Computed values

| Formula | Case | Functional | Remark | Electronic energy at the third saddle point (breaking Si···N bond, transfer of H) with the separated reactants taken as zero [kJ/mol] | Product complex (PC) electronic energy relative to infinitely separated reactants [kJ/mol] |
|---|---|---|---|---|---|
| the aqueous cleavage of the Si-N bond of Si(NH2)(OH)2-NH2 (a cluster model of silicon nitride) by OH⁻ with N(CH3)4⁺ | 3 further explicit waters, etchant at 1 mol/L, its parts already together, associative path | ωB97M-V/SMD//B3LYP-D4 | this method missed its lab check | -61.7 | -120.9 |